We ran r2SCAN+rVV10 on bis(cyclopentadienyl)dimethylhafnium adsorbed on a full inhibitor layer of acetylacetone (enol) (bound by Hacac → C5H7O2* + ½ H2; 2.5 per nm²), less one molecule per cell, on bare ruthenium(0001) (1.57 nm² surface unit cell) and found that its closest C···Ru contact, C of the molecule to Ru of the surface is 2.21 Å, its vertical position of the precursor's Hf atom relative to the topmost non-hydrogen atom of the unperturbed layer, positive above is 1.7 Å and its net Bader charge on the adsorbed molecule is 0.23 e.